First-principles data

Calculations on a Tc dopant on a Hf site in baddeleyite-type HfO₂ (net spin 0 μB at charge -3 and 1 μB at charge -4, in a metastable form at charge -3) with HISS (remark: one charge is never the lowest (negative U); a lower electronic state was found; such values missed their lab check) yield an Eem for electron capture at q = -3 (vertical, if radiative) of 0.87 eV and a vertical optical ionization energy, electron to the conduction band, initial charge state -4 of 2.97 eV.